GaN (space group P6$_{3}$mc), γ-line for a rigid shift of 1/3[2$\bar{1}$$\bar{1}$0] on the (0001) plane, on the shuffle plane | PBEsol on r2SCAN geometries (remark: not checked against measurements) | unstable stacking fault energy (also relaxed sideways) 2263 mJ/m²
Al3Sc (space group Pm-3m), slip by 1/2[1-10] on (111), between atomic planes 2.38 Å apart, under 2% compressive biaxial strain in the plane | LDA on r2SCAN geometries (remark: not checked against measurements) | unstable stacking fault energy (also relaxed sideways) 749 mJ/m²
Ru (space group P6$_{3}$/mmc), γ-line for a rigid shift of 1/3[$\bar{1}$2$\bar{1}$0] on the (10$\bar{1}$0) plane, compressed by 3% perpendicular to the plane, with the work term for that constant stress included | RPBE on r2SCAN geometries (remark: not checked against measurements) | unstable stacking fault energy (also relaxed sideways) 1400 mJ/m²
Ge (space group Fd$\bar{3}$m), γ-line for a rigid shift of 1/6[11$\bar{2}$] on the (111) plane, glide set, on the plane adjacent to a pre-existing intrinsic stacking fault, as in twinning | HSE06 on r2SCAN geometries (remark: not checked against measurements; the cell has little or no gap) | unstable stacking fault energy (relaxed only along the normal, relative to the perfect crystal) 1751 mJ/m² | fault energy after the whole slip (relaxed only along the normal, relative to the perfect crystal) 55.3 mJ/m²
GaRu (space group Pm$\bar{3}$m), γ-line for a rigid shift of 1/2[1$\bar{1}$1] on the (110) plane | RPBE on r2SCAN geometries (remark: not checked against measurements) | unstable stacking fault energy (relaxed only along the normal) 702 mJ/m² | fault energy after the whole slip (relaxed only along the normal) 542 mJ/m²
Si (space group Fd$\bar{3}$m), γ-line for a rigid shift of 1/6[11$\bar{2}$] on the (111) plane, glide set, 3% tensile strain normal to the slip plane, including the work done against the constant normal stress | PBEsol on r2SCAN geometries (remark: not checked against measurements) | unstable stacking fault energy (relaxed only along the normal) 1594 mJ/m² | fault energy after the whole slip (relaxed only along the normal) 18.3 mJ/m²
AsIn (space group P6$_{3}$mc), γ-line for a rigid shift of 1/3[$\bar{1}$$\bar{1}$23] on the (11$\bar{2}$2) plane, d = 1.38 Å between the atomic planes on either side of the cut | HSE06 on r2SCAN geometries (remark: not checked against measurements; the cell has little or no gap) | unstable stacking fault energy (also relaxed sideways) 1309 mJ/m²
CTi (space group Fm$\bar{3}$m), γ-line for a rigid shift of 1/2[1$\bar{1}$0] on the (110) plane, 2% biaxial compressive strain in the plane | PBEsol on r2SCAN geometries (remark: not checked against measurements) | unstable stacking fault energy (relaxed only along the normal) 2807 mJ/m²
C (space group Fd$\bar{3}$m), γ-line for a rigid shift of 1/2[1$\bar{1}$0] on the (111) plane, shuffle set, ε$_{xx}$ = ε$_{yy}$ = +2% with x and y in the slip plane | HSE06 on r2SCAN geometries (remark: not checked against measurements) | unstable stacking fault energy (relaxed only along the normal) 9798 mJ/m²
CSi (space group P6$_{3}$mc), γ-line for a rigid shift of 1/3[$\bar{1}$100] on the (0001) plane, glide set of the 4H polytype, with 10×10²⁰ valence-band holes per cubic centimetre | PBEsol on r2SCAN geometries (remark: not checked against measurements) | unstable stacking fault energy (relaxed only along the normal) 2519 mJ/m² | fault energy after the whole slip (relaxed only along the normal) 15.5 mJ/m²
AlN (space group P6$_{3}$mc), γ-line for a rigid shift of 1/3[1$\bar{1}$00] on the (0001) plane, glide set, ε$_{∥}$ = +2% (biaxial, in the slip plane, tension positive) | r²SCAN (remark: not checked against measurements) | unstable stacking fault energy (relaxed only along the normal) 2259 mJ/m² | fraction of the slip at the energy's maximum (relaxed only along the normal) 0.5 | greatest restoring stress (relaxed only along the normal) 38.25 GPa | fault energy after the whole slip (relaxed only along the normal) 271 mJ/m²
B$_{2}$Hf (space group P6/mmm), γ-line for a rigid shift of 1/3[11$\bar{2}$0] on the (0001) plane, d = 1.74 Å between the atomic planes on either side of the cut | PBEsol on r2SCAN geometries (remark: not checked against measurements) | unstable stacking fault energy (relaxed only along the normal) 3719 mJ/m²
NbAs (space group I41md), slip by [1-10] on (112), between atomic planes 1.89 Å apart | LDA on r2SCAN geometries (remark: not checked against measurements) | unstable stacking fault energy (relaxed only along the normal) 2518 mJ/m²
BeCu (space group Pm$\bar{3}$m), glide by [001] on the (100) slip plane | RPBE on r2SCAN geometries (remark: not checked against measurements) | unstable stacking fault energy (relaxed only along the normal) 1505 mJ/m²
AlAs (space group F$\bar{4}$3m), γ-line for a rigid shift of 1/2[1$\bar{1}$0] on the (111) plane, on the shuffle plane, 3% out-of-plane stretch, constant-stress work term included | LDA on r2SCAN geometries (remark: not checked against measurements) | unstable stacking fault energy (also relaxed sideways) 995 mJ/m²
Ta (space group Im$\bar{3}$m), glide by [001] on the (100) slip plane | r²SCAN (remark: not checked against measurements) | unstable stacking fault energy (relaxed only along the normal) 2544 mJ/m² | fraction of the slip at the energy's maximum (relaxed only along the normal) 0.5 | greatest restoring stress (relaxed only along the normal) 24.85 GPa